Calculated properties

compound & space group & system & theory & remark & result \\
\hline
La-Ta-Fe compound LaTa$_{2}$Fe$_{3}$ & P4/mmm, no. 123 & (110) face, 10.7 Å film & HSE06 & doubtful: it includes the strain energy of another functional's geometry & surface energy -0.06 J m⁻² \\
Ru2ZnO6 & P42/mnm & Mo substituting for Ru, 1 in 8 & vdW-DF2 & doubtful: it includes the strain energy of another functional's geometry & substitutional energy -3.87 eV \\
BaAgInP$_{2}$ (barium silver indium phosphide) & C2/m, no. 12 & - & PBEsol & - & theoretical highest occupied to lowest unoccupied eigenvalue gap 0.057 eV \\
Na2Ti6O13 & C2/m & Cd substituting for Na, 1 in 4 & LDA & - & total spin moment m$_{s}$ of the cell 1 μB; max. atomic spin moment m$_{s}$ 0.211 μB \\
CaAl2Si2-type BaMg2As2 & P-3m1 & (11-20) surface, 8.9 Å film & HSE06 & - & CBM depth below vacuum 2.51 eV \\
W-Ni-Ir-Co compound W$_{2}$NiIr$_{3}$Co$_{2}$ & Pm, no. 6 & - & HSE06 & doubtful: the cells may be in different spin or electronic states, so their differences needn't come from the stated change & formation energy from the elements 0.01 eV/atom \\
zircon-type ZrSiO$_{4}$ & - & magnesium at the silicon position ($\mathrm{Mg_{Si}}$), 1 in 6 & SevenNet-0 (machine-learned potential) & - & substitutional energy 6.52 eV \\
KNa$_{2}$P (potassium sodium phosphide) & - & (110) thin film, about 8 Å thick (on the ordered crystal's own axes), with Li for the outermost Na & HSE12 & - & IP 3.52 eV \\
ZrSn2S2Se4 & Cm & - & r2SCAN+D3(BJ) & - & formation energy from the elements -0.84 eV/atom \\
Y$_{2}$ZrO$_{5}$ (yttrium zirconium oxide) & C2/c, no. 15 & neutral oxygen vacancy ($\mathrm{V_{O}}$) (site 2 of 3), 32-atom cell, from the pure elements & HSE06 & - & formation energy 6.79 eV \\
Ba-Zn-Ag-Pb compound Ba$_{2}$ZnAgPb$_{2}$ & C2/m, no. 12 & - & PBEsol & - & volumetric mass density 7.417 g/cm³; nearest-neighbor distance averaged over all atoms 3.037 Å; unit-cell edge length a 21.11 Å; unit-cell parameter b 4.763 Å; length of lattice vector c 8.358 Å; lattice angle β of the conventional cell 113.2 ° \\
V5W4Ru & P4/mmm & - & PBEsol & - & average volume per atom 14.0 Å³/atom \\
potassium hydrogen selenite(001) & P$\bar{1}$, no. 2 & 11.7 Å film & HSE06 & - & extent of the slab's atomic coordinates along the surface normal 9.958 Å; closest atom–atom distance 0.993 Å \\
Sr-Sc-Pd-Al compound SrScPd$_{2}$Al & I$\bar{4}$m2, no. 119 & (100) face, 8.5 Å film & HSE12s+SOC & - & workfunction 3.33 eV \\
Pt3AgCu8 & Pmmm & Cd substituting for Cu (site 4 of 5), 1 in 32 & PBEsol & - & substitutional energy -0.03 eV \\
VW2 & I4/mmm & Mn substituting for V, 1 in 9 & BEEF-vdW & - & mean density of states in a window of roughly ±0.4 eV centred on E$_{F}$ 0.495 states/eV per atom \\